Simulation summary

| compound | case | functional | remark | shift of the onset of the O K-edge absorption (relative to the same atom without the defect) [eV] | shift of the centroid of the O K-edge absorption (relative to the same atom without the defect) [eV] |
|---|---|---|---|---|---|
| glassy InGaZnO$_{4}$ | O atom (neighbours Ga at 1.87 Å (which has 4 O), Zn at 1.89 Å (4 O), Zn at 1.96 Å (4 O); 2.54 Å from the defect) at an O vacancy (charge 0; the missing O was bonded to 1 In and 3 Zn; nearest metals In at 1.6 Å, Zn at 1.8 Å, Zn at 2.2 Å, Zn at 2.6 Å and In at 3.2 Å) | r²SCAN with half a core hole | such values missed their lab check; a learned potential made the glass | 0.07 | 0.11 |